polar orthorhombic (Pca21) HfO2 with Ca on 3.12% of the cation sites and Nb on 6.25% of the cation sites, stress-free, one quasi-random Hf29Nb2CaO64 cell, single domain, axis 1 the long one and 3 along the polarization as counted from fluorite; r2SCAN+rVV10 (remark: not checked against measurements); piezoelectric stress constant e33 -1.37 C/m2; piezoelectric stress constant e31 -1.70 C/m2; piezoelectric stress constant e32 -1.49 C/m2; piezoelectric stress constant e15 -0.23 C/m2; piezoelectric stress constant e24 0.69 C/m2
Ga/Lu co-substituted wurtzite AlN with cation-site fractions of 16.7% Ga and 16.7% Lu, zero stress, one Al₃₂Ga₈Lu₈N₄₈ special quasirandom structure (SQS), single-domain; PBEsol (remark: not checked against measurements); piezoelectric stress constant e33 1.73 C/m2; piezoelectric stress constant e31 -0.63 C/m2; piezoelectric stress constant e15 -0.33 C/m2; effective thin-film piezoelectric coefficient e31,f -1.37 C/m2
polar orthorhombic (Pca21) Hf₀.₅Zr₀.₅O₂ with Ce on 25% of the cation sites, zero stress, single Hf₁₂Zr₁₂Ce₈O₆₄ SQS, single domain, axis 1 ∥ long axis, axis 3 ∥ P (fluorite reference); r2SCAN+rVV10 (remark: not checked against measurements; functionals disagree widely); piezoelectric stress constant e33 -1.30 C/m2
wurtzite AlN with O on 6.25% of the anion sites and compensating vacancies on 2.08% of the cation sites, (0001) film at +2% biaxial strain, Al47N45O3 cell, single domain; r2SCAN (remark: not checked against measurements); piezoelectric stress constant e33 1.83 C/m2; piezoelectric stress constant e31 -0.54 C/m2; piezoelectric stress constant e15 -0.18 C/m2; effective thin-film piezoelectric coefficient e31,f -1.15 C/m2
wurtzite ZnO, (0001) film at +2% biaxial strain, single domain; LDA (remark: not checked against measurements); piezoelectric stress constant e33 1.60 C/m2; piezoelectric stress constant e31 -0.52 C/m2; piezoelectric stress constant e15 -0.46 C/m2; effective thin-film piezoelectric coefficient e31,f -1.44 C/m2
Ga-substituted polar orthorhombic Hf₀.₅Zr₀.₅O₂ with Ga on 12.5% of cation sites and 3.12% of the O sites vacant to compensate it, single-domain (001) epitaxial film at -2% in-plane biaxial strain, single Hf₁₄Zr₁₄Ga₄O₆₂ SQS, 1 ∥ long axis, 3 ∥ polarization defined relative to the fluorite phase; PBEsol (remark: not checked against measurements); piezoelectric stress constant e33 -1.09 C/m2; piezoelectric stress constant e31 -1.13 C/m2; piezoelectric stress constant e32 -1.82 C/m2; piezoelectric stress constant e15 -0.07 C/m2; piezoelectric stress constant e24 0.71 C/m2
polar orthorhombic (Pca2_1) ZrO₂, La on 12.5% of cation sites, Ti on 6.25% of cation sites, compensating O vacancies on 3.12% of O sites, zero stress, single Zr₂₆La₄Ti₂O₆₂ SQS, single domain, axis 1 ∥ long axis, axis 3 ∥ P (fluorite reference); HSE06 (remark: not checked against measurements; the polar phase is strongly distorted; functionals disagree widely); piezoelectric stress constant e33 0.19 C/m2
polar orthorhombic (Pca21) Hf0.5Zr0.5O2 with Be on 3.12% of the cation sites and compensating vacancies on 1.56% of the O sites, (001) film at -2% biaxial strain, one quasi-random Zr16Hf15BeO63 cell, single domain, axis 1 the long one and 3 along the polarization as counted from fluorite; r2SCAN (remark: not checked against measurements; functionals disagree widely); piezoelectric stress constant e33 -0.70 C/m2
wurtzite-type Al₀.₇₅Sc₀.₂₅N containing Ti at 18.8% of cation sites and charge-balancing cation vacancies at 6.25% of cation sites, zero stress, one Al₂₄Sc₁₂Ti₉N₄₈ special quasirandom structure (SQS), single-domain; r2SCAN (remark: not checked against measurements); piezoelectric stress constant e33 3.34 C/m2; piezoelectric stress constant e31 -0.45 C/m2; piezoelectric stress constant e15 -0.10 C/m2; effective thin-film piezoelectric coefficient e31,f -3.54 C/m2
Zn/Hf co-substituted wurtzite GaN with cation-site fractions of 16.7% Zn and 16.7% Hf, (0001) monodomain film, in-plane biaxial strain +2%, a single quasi-random Ga₃₂Zn₈Hf₈N₄₈ configuration; LDA (remark: not checked against measurements); piezoelectric stress constant e33 2.41 C/m2; piezoelectric stress constant e31 -0.38 C/m2; piezoelectric stress constant e15 -0.19 C/m2; effective thin-film piezoelectric coefficient e31,f -1.54 C/m2
In-substituted polar orthorhombic ZrO₂ with In on 6.25% of cation sites and 1.56% of the O sites vacant to compensate it, zero stress, single Zr₃₀In₂O₆₃ SQS, single domain, axis 1 ∥ long axis, axis 3 ∥ P (fluorite reference); r2SCAN (remark: not checked against measurements); piezoelectric stress constant e33 -1.21 C/m2; piezoelectric stress constant e31 -1.69 C/m2; piezoelectric stress constant e32 -1.60 C/m2; piezoelectric stress constant e15 -0.20 C/m2; piezoelectric stress constant e24 0.70 C/m2
wz-GaN with a cation-site Sb concentration of 8.33%, zero stress, one Ga₄₄Sb₄N₄₈ special quasirandom structure (SQS), single-domain; PBEsol (remark: not checked against measurements; the gap is narrow, which makes responses unsure); piezoelectric stress constant e33 0.02 C/m2; piezoelectric stress constant e31 0.02 C/m2; piezoelectric stress constant e15 -0.26 C/m2; effective thin-film piezoelectric coefficient e31,f 0.02 C/m2
wz-Al₀.₇₅Sc₀.₂₅N with a cation-site La concentration of 8.33%, (0001) monodomain film, in-plane biaxial strain -2%, a single quasi-random Al₃₂Sc₁₂La₄N₄₈ configuration; r2SCAN (remark: not checked against measurements); piezoelectric stress constant e33 1.82 C/m2; piezoelectric stress constant e31 -0.70 C/m2; piezoelectric stress constant e15 -0.57 C/m2; effective thin-film piezoelectric coefficient e31,f -1.53 C/m2
wz-AlN with a cation-site Y concentration of 8.33%, (0001) monodomain film, in-plane biaxial strain +2%, a single quasi-random Al₄₄Y₄N₄₈ configuration; PBEsol (remark: not checked against measurements); piezoelectric stress constant e33 2.24 C/m2; piezoelectric stress constant e31 -0.59 C/m2; piezoelectric stress constant e15 -0.22 C/m2; effective thin-film piezoelectric coefficient e31,f -1.56 C/m2
wz-Al₀.₇₅Sc₀.₂₅N with a cation-site Ga concentration of 8.33%, (0001) monodomain film, in-plane biaxial strain -2%, a single quasi-random Al₃₂Sc₁₂Ga₄N₄₈ configuration; r2SCAN+rVV10 (remark: not checked against measurements); piezoelectric stress constant e33 1.55 C/m2; piezoelectric stress constant e31 -0.75 C/m2; piezoelectric stress constant e15 -0.42 C/m2; effective thin-film piezoelectric coefficient e31,f -1.43 C/m2
polar orthorhombic (Pca21) HfO2 with La on 6.25% of the cation sites, Gd on 6.25% of the cation sites and compensating vacancies on 3.12% of the O sites, stress-free, one quasi-random Hf28La2Gd2O62 cell, single domain, axis 1 the long one and 3 along the polarization as counted from fluorite; LDA (remark: not checked against measurements); piezoelectric stress constant e33 -0.71 C/m2; piezoelectric stress constant e31 0.45 C/m2; piezoelectric stress constant e32 -0.84 C/m2; piezoelectric stress constant e15 0.21 C/m2; piezoelectric stress constant e24 0.98 C/m2
wurtzite ZnO with Be on 8.33% of the cation sites, (0001) film at -2% biaxial strain, one quasi-random Zn44Be4O48 cell, single domain; LDA (remark: not checked against measurements); piezoelectric stress constant e33 1.05 C/m2; piezoelectric stress constant e31 -0.82 C/m2; piezoelectric stress constant e15 -0.60 C/m2; effective thin-film piezoelectric coefficient e31,f -1.30 C/m2
polar orthorhombic (Pca21) HfO2 with La on 12.5% of the cation sites and W on 6.25% of the cation sites, stress-free, one quasi-random Hf26La4W2O64 cell, single domain, axis 1 the long one and 3 along the polarization as counted from fluorite; PBEsol (remark: not checked against measurements); piezoelectric stress constant e33 -1.66 C/m2; piezoelectric stress constant e31 -2.11 C/m2; piezoelectric stress constant e32 -1.30 C/m2; piezoelectric stress constant e15 -0.25 C/m2; piezoelectric stress constant e24 0.52 C/m2
wurtzite Al0.67Sc0.33N with B on 2.08% of the cation sites, stress-free, one quasi-random Al31Sc16BN48 cell, single domain; LDA (remark: not checked against measurements); piezoelectric stress constant e33 2.99 C/m2; piezoelectric stress constant e31 -0.84 C/m2; piezoelectric stress constant e15 -0.26 C/m2; effective thin-film piezoelectric coefficient e31,f -3.09 C/m2
Zn/Hf co-substituted wurtzite AlN with cation-site fractions of 8.33% Zn and 8.33% Hf, (0001) monodomain film, in-plane biaxial strain +1%, a single quasi-random Al₄₀Zn₄Hf₄N₄₈ configuration; r2SCAN (remark: not checked against measurements); piezoelectric stress constant e33 1.91 C/m2; piezoelectric stress constant e31 -0.57 C/m2; piezoelectric stress constant e15 -0.22 C/m2; effective thin-film piezoelectric coefficient e31,f -1.29 C/m2
Mg-substituted polar orthorhombic HfO₂ with Mg on 6.25% of cation sites and 3.12% of the O sites vacant to compensate it, zero stress, single Hf₃₀Mg₂O₆₂ SQS, single domain, axis 1 ∥ long axis, axis 3 ∥ P (fluorite reference); r2SCAN (remark: not checked against measurements); piezoelectric stress constant e33 -0.77 C/m2; piezoelectric stress constant e31 -1.12 C/m2; piezoelectric stress constant e32 -1.07 C/m2; piezoelectric stress constant e15 -0.09 C/m2; piezoelectric stress constant e24 0.60 C/m2
wurtzite GaN with Ca on 8.33% of the cation sites and Zr on 8.33% of the cation sites, stress-free, one quasi-random Ga40Ca4Zr4N48 cell, single domain; r2SCAN+rVV10 (remark: not checked against measurements); piezoelectric stress constant e33 1.14 C/m2; piezoelectric stress constant e31 -0.48 C/m2; piezoelectric stress constant e15 -0.33 C/m2; effective thin-film piezoelectric coefficient e31,f -0.90 C/m2
polar orthorhombic (Pca21) HfO2 with Er on 6.25% of the cation sites and compensating vacancies on 1.56% of the O sites, (111) film at -2% biaxial strain, one quasi-random Hf30Er2O63 cell, single domain, axis 1 the long one and 3 along the polarization as counted from fluorite; PBEsol (remark: not checked against measurements); piezoelectric stress constant e33 -1.53 C/m2; piezoelectric stress constant e31 -0.92 C/m2; piezoelectric stress constant e32 -1.39 C/m2; piezoelectric stress constant e15 -0.09 C/m2; piezoelectric stress constant e24 0.73 C/m2
Yb-substituted polar orthorhombic ZrO₂ with Yb on 18.8% of cation sites and 4.69% of the O sites vacant to compensate it, zero stress, single Zr₂₆Yb₆O₆₁ SQS, single domain, axis 1 ∥ long axis, axis 3 ∥ P (fluorite reference); HSE06 (remark: not checked against measurements; the polar phase is strongly distorted; functionals disagree widely); piezoelectric stress constant e33 0.31 C/m2